{"formula": "LaCoSn₃", "sg": "Cmmm", "xc": "DFT-r2SCAN", "Co quadrupolar coupling magnitude [MHz]": 31.6, "highest-frequency Co NQR line [MHz]": 6.75}
{"formula": "Cr(BF₄)F", "sg": "C2/c", "xc": "r²SCAN+U", "B quadrupolar coupling magnitude [MHz]": 0.400, "highest-frequency B NQR line [MHz]": 0.230}
{"formula": "CoIrGe₄", "sg": "P4/mmm", "xc": "DFT-r2SCAN", "Ge quadrupolar coupling magnitude [MHz]": 18.6, "highest-frequency Ge NQR line [MHz]": 3.05}
{"formula": "Cu₃TaTe₃S", "sg": "R3m", "xc": "r²SCAN+rVV10", "Ta quadrupolar coupling magnitude [MHz]": 464, "highest-frequency Ta NQR line [MHz]": 99.4, "principal component of the electric field gradient at the tellurium site [×10²¹ V/m²]": -10.6, "asymmetry parameter η of the Te EFG tensor": 0.17, "principal component of the electric field gradient at the sulfur site [×10²¹ V/m²]": -5.40, "asymmetry parameter η of the S EFG tensor": 0.00}
{"formula": "Ca4GaN", "sg": "Cmcm", "xc": "r²SCAN+rVV10", "N quadrupolar coupling magnitude [MHz]": 0.395, "highest-frequency N NQR line [MHz]": 0.349}
{"formula": "ZnCrAs₂O₇", "sg": "P2₁/c", "xc": "r²SCAN+U", "Cr quadrupolar coupling magnitude [MHz]": 11.7, "highest-frequency Cr NQR line [MHz]": 6.45}
{"formula": "NiPd₃Sb₂", "sg": "Ibam", "xc": "DFT-r2SCAN", "Sb quadrupolar coupling magnitude [MHz]": 110, "highest-frequency Sb NQR line [MHz]": 32.8}
{"formula": "BaCu₂SiS₄", "sg": "I222", "xc": "DFT-r2SCAN", "S quadrupolar coupling magnitude [MHz]": 16.0, "highest-frequency S NQR line [MHz]": 8.53}
{"formula": "Cs2NbSBr5", "sg": "I4mm", "xc": "r²SCAN+rVV10", "Nb quadrupolar coupling magnitude [MHz]": 79.9, "highest-frequency Nb NQR line [MHz]": 13.3, "principal component of the electric field gradient at the sulfur site [×10²¹ V/m²]": -7.18, "asymmetry parameter η of the S EFG tensor": 0.00, "S quadrupolar coupling magnitude [MHz]": 12.0, "highest-frequency S NQR line [MHz]": 6.02}
{"formula": "CaZnSi₂", "sg": "Cmcm", "xc": "DFT-r2SCAN", "Zn quadrupolar coupling magnitude [MHz]": 6.73, "highest-frequency Zn NQR line [MHz]": 1.97}
{"formula": "Sr2RuRh3Si4", "sg": "P-4m2", "xc": "DFT-r2SCAN", "Ru quadrupolar coupling magnitude [MHz]": 43.5, "highest-frequency Ru NQR line [MHz]": 13.0}
{"formula": "Sr₂Pt₄GaGe₃", "sg": "P4̄m2", "xc": "DFT-r2SCAN", "Ga quadrupolar coupling magnitude [MHz]": 10.7, "highest-frequency Ga NQR line [MHz]": 5.33}
{"formula": "K₂LiRhH₆", "sg": "P3̄m1", "xc": "DFT-r2SCAN", "H quadrupolar coupling magnitude [MHz]": 0.067, "highest-frequency H NQR line [MHz]": 0.053}
{"formula": "Y₄MgZn₂Ga", "sg": "R3̄m", "xc": "DFT-r2SCAN", "Zn quadrupolar coupling magnitude [MHz]": 3.35, "highest-frequency Zn NQR line [MHz]": 1.01, "principal component of the electric field gradient at the gallium site [×10²¹ V/m²]": 0.24, "asymmetry parameter η of the Ga EFG tensor": 0.00, "Ga quadrupolar coupling magnitude [MHz]": 0.989, "highest-frequency Ga NQR line [MHz]": 0.495}
{"formula": "Sr2Cu15Zn2", "sg": "R-3m", "xc": "DFT-r2SCAN", "Zn quadrupolar coupling magnitude [MHz]": 8.00, "highest-frequency Zn NQR line [MHz]": 2.40}
{"formula": "HfCoAl₄", "sg": "Pmma", "xc": "DFT-r2SCAN", "Co quadrupolar coupling magnitude [MHz]": 27.4, "highest-frequency Co NQR line [MHz]": 5.86}
{"formula": "NaV₃Br₈", "sg": "R3̄m", "xc": "r²SCAN+U+rVV10", "V quadrupolar coupling magnitude [MHz]": 1.86, "highest-frequency V NQR line [MHz]": 0.398}
{"formula": "CsAlPH", "sg": "P6₃mc", "xc": "DFT-r2SCAN", "H quadrupolar coupling magnitude [MHz]": 0.061, "highest-frequency H NQR line [MHz]": 0.045}
{"formula": "Sc₅Mg₂Co₂", "sg": "Cmce", "xc": "DFT-r2SCAN", "Co quadrupolar coupling magnitude [MHz]": 38.8, "highest-frequency Co NQR line [MHz]": 8.30}
{"formula": "LaPdIrO₆", "sg": "P3̄1c", "xc": "DFT-r2SCAN", "O quadrupolar coupling magnitude [MHz]": 5.78, "highest-frequency O NQR line [MHz]": 1.63}
{"formula": "Y₂CuP₂O", "sg": "C2/m", "xc": "DFT-r2SCAN", "O quadrupolar coupling magnitude [MHz]": 0.427, "highest-frequency O NQR line [MHz]": 0.121}
{"formula": "KEuCu₂Te₄", "sg": "P4mm", "xc": "r²SCAN+rVV10", "Eu quadrupolar coupling magnitude [MHz]": 13.9, "highest-frequency Eu NQR line [MHz]": 4.18, "principal component of the electric field gradient at the copper site [×10²¹ V/m²]": -1.80, "asymmetry parameter η of the Cu EFG tensor": 0.09, "Cu quadrupolar coupling magnitude [MHz]": 9.56, "highest-frequency Cu NQR line [MHz]": 4.79}
{"formula": "CrB-type MnB", "xc": "DFT-r2SCAN", "B quadrupolar coupling magnitude [MHz]": 0.086, "highest-frequency B NQR line [MHz]": 0.045}
{"formula": "LiTl3Co2Cl8", "sg": "P-3m1", "xc": "r²SCAN+U+rVV10", "Co quadrupolar coupling magnitude [MHz]": 9.09, "highest-frequency Co NQR line [MHz]": 1.95}
{"formula": "CsNaTiTe₃", "sg": "C2/c", "xc": "r²SCAN+rVV10", "Na quadrupolar coupling magnitude [MHz]": 0.427, "highest-frequency Na NQR line [MHz]": 0.214, "principal component of the electric field gradient at the titanium site [×10²¹ V/m²]": -1.23, "asymmetry parameter η of the Ti EFG tensor": 0.65, "Ti quadrupolar coupling magnitude [MHz]": 7.36, "highest-frequency Ti NQR line [MHz]": 1.51}
{"formula": "MoCr2Ni9", "sg": "P4/mmm", "xc": "DFT-r2SCAN", "Cr quadrupolar coupling magnitude [MHz]": 1.80, "highest-frequency Cr NQR line [MHz]": 0.901}
{"formula": "Ba₃In₂Ga₂", "sg": "C2/m", "xc": "DFT-r2SCAN", "Ga quadrupolar coupling magnitude [MHz]": 14.9, "highest-frequency Ga NQR line [MHz]": 7.73}
{"formula": "ScRuRhAl", "sg": "Pmmm", "xc": "DFT-r2SCAN", "Ru quadrupolar coupling magnitude [MHz]": 67.0, "highest-frequency Ru NQR line [MHz]": 20.1, "principal component of the electric field gradient at the rhodium site [×10²¹ V/m²]": -7.68, "asymmetry parameter η of the Rh EFG tensor": 0.07, "principal component of the electric field gradient at the aluminum site [×10²¹ V/m²]": -1.18, "asymmetry parameter η of the Al EFG tensor": 0.69}
{"formula": "ZrCo₄Ge₆", "sg": "I4̄2m", "xc": "DFT-r2SCAN", "Co quadrupolar coupling magnitude [MHz]": 28.7, "highest-frequency Co NQR line [MHz]": 6.12}
{"formula": "LaNi₅Ge₂", "sg": "Immm", "xc": "DFT-r2SCAN", "Ge quadrupolar coupling magnitude [MHz]": 25.8, "highest-frequency Ge NQR line [MHz]": 4.12}
{"formula": "MgNiRh2N", "sg": "P4/mmm", "xc": "DFT-r2SCAN", "Ni quadrupolar coupling magnitude [MHz]": 27.4, "highest-frequency Ni NQR line [MHz]": 13.7, "principal component of the electric field gradient at the rhodium site [×10²¹ V/m²]": 5.84, "asymmetry parameter η of the Rh EFG tensor": 0.81, "principal component of the electric field gradient at the nitrogen site [×10²¹ V/m²]": -1.31, "asymmetry parameter η of the N EFG tensor": 0.00}
{"formula": "Ca₂PdAl₇", "sg": "P4̄m2", "xc": "DFT-r2SCAN", "Pd quadrupolar coupling magnitude [MHz]": 50.9, "highest-frequency Pd NQR line [MHz]": 15.3}